DFT results

HSE06 run on Tl3BiTe3 (R3c) finished: theoretical lowest direct bandgap = 1.32 eV
GW (G0W0 from r²SCAN) run on NaInSe2 (R-3m) finished: theoretical energy band gap = 2.27 eV
r²SCAN+U run on V5F12 (C2/m) finished: theoretical energy band gap = 0.13 eV
r²SCAN+U run on CaCoF6 (R-3), element: Li finished: average Li intercalation voltage = 5.88 V, Li intercalation capacity = 122 mAh/g
r²SCAN+rVV10 run on Fe2CoOs (Fm-3m) finished: maximum atomic magnetic moment μ_max = 3.12 Bohr magnetons, μ_0M_s = 2.08 T, magnitude of the spin polarization at the Fermi level = 43 %, energy of the lowest non-ferromagnetic order relative to the ferromagnetic state = 5 meV per magnetic atom
PBE run on Ti3Co5Al3 (P3m1) finished: mass density = 5.98 g/cm³, energy above the lowest-energy combination of other phases = 19 meV atom⁻¹, E_coh per atom = 5.24 eV per atom
DD-r²SCANH with spin-orbit coupling run on hexagonal yttrium hydroxide (P63/m) finished: lowest direct band-to-band transition energy minus band gap in DD-r2SCANH = 0.00 eV
PBE run on Na2MgO2 (P-3m1) finished: volume per atom = 15.1 Å³/atom